Crystal  System  Method  Shortest bond from adsorbate C to surface Ru [Å]  Longest C-C bond length within the adsorbate [Å]
chd adsorbed on Ru(0001) precovered with 11.8 H per nm²  1.02 nm² cell, chd: 1,3-cyclohexadiene  rev-vdW-DF2  2.19  1.53